| formula | case | theory | remark | activation energy for molecular desorption from the Arrhenius equation at 250 °C [eV] | 150 °C rate constant for desorption as the intact molecule, as log10(k/s⁻¹) | 250 °C rate constant for desorption as the intact molecule, as log10(k/s⁻¹) | 350 °C rate constant for desorption as the intact molecule, as log10(k/s⁻¹) |
|---|---|---|---|---|---|---|---|
| a-HfO₂ (6.7 OH/nm²) | tetrakis(dimethylamido)hafnium adsorbed on a full inhibitor layer of FC6H4NH2 (bound by FC6H4NH2 + OH* → C6H5NF* + H2O; 3.3 per nm²), 1.19 nm² supercell | transition-state theory on ωB97M-V//r²SCAN+rVV10 | not checked against measurements; one patch of a glass that a learned potential made; with estimated vibrations | 0.83 | 9.2 | 11.1 | 12.4 |
| clean TiN (100) facet | bis(ethylcyclopentadienyl)ruthenium adsorbed on a full inhibitor layer of diethyl sulfide (bound by Et2S → C2H5S* + C2H5*; 2.2 per nm²), less one molecule per cell,, 1.78 nm² supercell | transition-state theory on rev-vdW-DF2//r²SCAN+rVV10 | not checked against measurements; with estimated vibrations | 0.95 | 7.0 | 9.1 | 10.6 |